Simulation summary

Q: What does r2SCAN give for E-phase TiNiSi ((001) in-plane biaxial strain of +2%)?
A: The electronic DOS in a window of about ±0.4 eV centered on the Fermi energy is 0.511 states/eV per atom.

Q: What does r²SCAN+SOC give for hafnium zirconium nitride (Hf₅ZrN₆) in P6̄2m, hexagonal?
A: The electronic DOS in a window of about ±0.4 eV centered on the Fermi energy is 0.246 states/eV per atom.

Task: estimate the PBE result for calcium cobalt oxide (CaCo₄O₈) in R3̄m, rhombohedral (+2% axial strain in the [0001] direction) (remark: doubtful).
Answer: electronic DOS in a window of about ±0.4 eV centered on the Fermi energy 0.550 states/eV per atom

Task: estimate the PBE result for ZnSn in Pbca.
Answer: electronic DOS in a window of about ±0.4 eV centered on the Fermi energy 0.326 states/eV per atom

Task: estimate the PBEsol result for Ta2Nb3MoC6 in P3m1 (-2% biaxial strain in the (11-20) plane).
Answer: electronic DOS in a window of about ±0.4 eV centered on the Fermi energy 0.363 states/eV per atom, ΔE vs. the undeformed cell 19.88 meV per atom and average in-plane stress (tensile positive) -15.02 GPa

Q: What does SCAN give for Sb₈Se₃Te in P3m1, trigonal (-3.6% biaxial strain parallel to (0001), zero out-of-plane strain) (remark: doubtful)?
A: The electronic DOS in a window of about ±0.4 eV centered on the Fermi energy is 0.381 states/eV per atom.

Task: estimate the PBEsol result for cobalt germanide (CoGe₂) in Cmce, orthorhombic (-0.5% axial strain in the [010] direction).
Answer: electronic DOS in a window of about ±0.4 eV centered on the Fermi energy 0.403 states/eV per atom, ΔE vs. the undeformed cell 0.245 meV per atom and longitudinal stress in uniaxial tension (+) or compression (−) -1.036 GPa

Task: estimate the PBE result for La2ScIn9 in P-3m1.
Answer: electronic DOS in a window of about ±0.4 eV centered on the Fermi energy 0.482 states/eV per atom

Task: estimate the r²SCAN+D3(BJ) result for SnReS₂Se₂ in P3m1, trigonal.
Answer: electronic DOS in a window of about ±0.4 eV centered on the Fermi energy 0.375 states/eV per atom

Q: What does r2SCAN give for lithium aluminum tantalum phosphide (LiAlTaP₃) in Ama2, orthorhombic (sheared by +4.5% between the [001] and [010] axes)?
A: The electronic DOS in a window of about ±0.4 eV centered on the Fermi energy is 0.260 states/eV per atom.

Q: What does PBEsol give for tantalum niobium nitride (TaNb₂N₃) in P2₁/m, monoclinic (+2% strain along the [001] axis, no transverse cell relaxation)?
A: The electronic DOS in a window of about ±0.4 eV centered on the Fermi energy is 0.416 states/eV per atom, the ΔE vs. the undeformed cell is 5.565 meV per atom and the longitudinal stress in uniaxial tension (+) or compression (−) is 8.624 GPa.

Task: estimate the PBEsol result for Zr5Sn3Se in P63/mcm (-1.6% biaxial strain in the (0001) plane).
Answer: electronic DOS in a window of about ±0.4 eV centered on the Fermi energy 0.475 states/eV per atom, ΔE vs. the undeformed cell 9.700 meV per atom and average in-plane stress (tensile positive) -4.708 GPa

Q: What does PBEsol give for tantalum niobium vanadium nitride (Ta₄NbVN₆) in P6̄, hexagonal (P = 7.5 GPa)?
A: The electronic DOS in a window of about ±0.4 eV centered on the Fermi energy is 0.185 states/eV per atom.

Task: estimate the rSCAN result for niobium tantalum oxide (NbTa₃O₈) in P4/mmm, tetragonal (remark: doubtful).
Answer: electronic DOS in a window of about ±0.4 eV centered on the Fermi energy 0.869 states/eV per atom

Q: What does PBE give for Si₈C₇Ge in Pm, monoclinic ((001) in-plane biaxial strain of +0.5%)?
A: The electronic DOS in a window of about ±0.4 eV centered on the Fermi energy is 0.085 states/eV per atom, the ΔE vs. the undeformed cell is 0.576 meV per atom and the average in-plane stress (tensile positive) is 2.156 GPa.

Task: estimate the LDA result for tantalum tungsten molybdenum sulfide (TaW₂MoS₈) in Pmm2, orthorhombic.
Answer: electronic DOS in a window of about ±0.4 eV centered on the Fermi energy 0.221 states/eV per atom